{"formula": "Cs2H2SSe", "sg": "P-1, triclinic", "case": "P-1 order with 100% unlike pairs", "xc": "PBEsol", "energy relative to the P1 ordering [meV/atom]": -1.022}
{"formula": "SrAg2GeS3Se", "sg": "P2, monoclinic", "xc": "PBEsol+D3", "remark": "doubtful: it includes the strain energy of another functional's geometry", "energy relative to the P1 ordering [meV/atom]": 0.781}
{"formula": "NaGaCl3Br", "sg": "Cc", "xc": "optB86b-vdW", "remark": "doubtful: it includes the strain energy of another functional's geometry", "energy relative to the P1 ordering [meV/atom]": -0.976}